rhombohedral TaWC$_{2}$ (space group R-3m)
functional: MACE-MPA-0 (machine-learned potential)
E$_{form}$: -0.21 eV atom⁻¹